Simulation summary

Task: estimate the M06 result for Mg3BN3 [P4/mmm] (uniaxial [110] strain of -1.2%).
Answer: theoretical min. direct gap 2.623 eV

Task: estimate the HISS+SOC result for Mo3WO12 (molybdenum tungsten oxide) [P1] (ε_biax = +3% in the (001) plane).
Answer: theoretical min. direct gap 3.471 eV, strain energy -1.911 meV per atom and average in-plane stress (σ_xx + σ_yy)/2 (tensile > 0) -1.308 GPa

Q: What does DFT-HSE06 give for CsKNa2S2 (cesium potassium sodium sulfide) [P4mm]?
A: The theoretical min. direct gap is 3.421 eV.

Q: What does DFT-r2SCAN give for CsNa2BiBr6 (cesium sodium bismuth bromide) [R3] (ε_biax = +1.2% in the (0001) plane)?
A: The theoretical min. direct gap is 4.007 eV.

Task: estimate the r2SCAN0 result for BeHg2STe2 [P6_3mc].
Answer: theoretical min. direct gap 0.702 eV

Q: What does HISS give for Ge3Si6C [Cm] (uniaxial [001] strain of -3%)?
A: The theoretical min. direct gap is 1.217 eV, the strain energy is 12.28 meV per atom and the longitudinal stress in uniaxial tension (+) or compression (−) is -7.104 GPa.

Task: estimate the DFT-HSE06 result for La3Tl3S3TeSe2 [Cm].
Answer: theoretical min. direct gap 2.523 eV

Task: estimate the DFT (LDA) result for BaSb2O4 [R-3m].
Answer: theoretical min. direct gap 2.435 eV

Task: estimate the ωB97X result for Pd2GeO6 [C2/m].
Answer: theoretical min. direct gap 7.994 eV

Q: What does DSH give for intermetallic Rb2LiBi [Cmcm] (+2% (001) biaxial strain, out-of-plane dimension fixed)?
A: The theoretical min. direct gap is 1.310 eV.

Q: What does HSE06+D3(BJ) give for ZrSn3Se8 (zirconium tin selenide) [R-3m]?
A: The theoretical min. direct gap is 0.346 eV.

Q: What does DFT-PBEsol give for MgCdHg2Se4 [I-42m] (-1.6% uniaxial strain along [100])?
A: The theoretical min. direct gap is 0.145 eV.

Q: What does DFT-HSE06 give for BaYCuSe3 (barium yttrium copper selenide) [Cmcm] (ε_biax = -2% in the (001) plane)?
A: The theoretical min. direct gap is 2.050 eV.

Task: estimate the DFT-HSE06 result for full-Heusler NbFe2Al [Fm-3m] (+2% biaxial strain in the (110) plane, other dimensions held).
Answer: theoretical min. direct gap 1.021 eV, strain energy 16.78 meV per atom and average in-plane stress (σ_xx + σ_yy)/2 (tensile > 0) 10.55 GPa

Task: estimate the DFT-r2SCAN result for GaAlB2Sb4 [Pmm2] (+1% biaxial strain in the (001) plane) (remark: doubtful: the gap is so narrow that the bands may be crossed or inverted).
Answer: theoretical min. direct gap 0.097 eV

Task: estimate the DFT-PBEsol result for SnSi5 (tin silicide) [I-4m2] (uniaxial [110] strain of +1.2%) (remark: doubtful: the gap is so narrow that the bands may be crossed or inverted).
Answer: theoretical min. direct gap 0.131 eV